| compound | theory | remark | minimum energy thermochemically required for the reaction at 0 K [eV] |
|---|---|---|---|
| reaction IrH(CO)(g) + e⁻ → IrH⁻(g) + CO⁺(g) + e⁻ | PBE0-D3(BJ)//ωB97X-D3(BJ) | not checked against measurements | 15.34 |
| gas-phase negative ion formation via e⁻ + YHCl$_2$ → YHCl + Cl⁻ | CCSD(T)//ωB97X-D3(BJ) | not checked against measurements | 1.87 |
| the gas-phase dissociative electron attachment e⁻ + GeH2 → GeH + H⁻ | PBE0-D3(BJ)//ωB97X-D3(BJ) | not checked against measurements | 2.23 |
| gas-phase dissociative electron attachment e⁻ + AlMeCl2 → AlCl2 + CH3⁻ | r²SCAN-D4//ωB97X-D3(BJ) | not checked against measurements | 3.42 |
| dissociative ionization of gas-phase SiHCl by electron impact to give SiH⁺ + Cl + 2e⁻ | B2GP-PLYP-D3(BJ)//ωB97X-D3(BJ) | not checked against measurements | 12.22 |
| gas-phase dissociative electron attachment e⁻ + SiMe3Br → SiMe2Br + CH3⁻ | B2GP-PLYP-D3(BJ)//ωB97X-D3(BJ) | not checked against measurements | 3.88 |
| gas-phase dissociative electron attachment e⁻ + BCl2(SMe) → BCl(SMe)⁻ + Cl | B2GP-PLYP-D3(BJ)//ωB97X-D3(BJ) | not checked against measurements | 4.02 |
| dissociative ionization of gas-phase WOF$_2$ by electron impact to give WOF⁺ + F + 2e⁻ | CCSD(T)//ωB97X-D3(BJ) | not checked against measurements | 14.92 |
| reaction GaH(OH)$_2$(g) + e⁻ → GaH(OH)⁺(g) + OH(g) + 2e⁻ | r²SCAN-D4//ωB97X-D3(BJ) | not checked against measurements | 11.72 |
| polar dissociation of an isolated IrOI molecule to IrO⁺ and I⁻ by electron impact | B2GP-PLYP-D3(BJ)//ωB97X-D3(BJ) | not checked against measurements; a ground state's spin is unsure | 9.44 |
| dissociative ionization of gas-phase AlH(NH$_2$)$_2$ by electron impact to give Al(NH$_2$)$_2$⁺ + H + 2e⁻ | ωB97M-V//ωB97X-D3(BJ) | not checked against measurements | 10.30 |
| dissociative ionization of gas-phase TaO$_2$I by electron impact to give TaOI⁺ + O + 2e⁻ | CCSD(T)//ωB97X-D3(BJ) | not checked against measurements | 14.70 |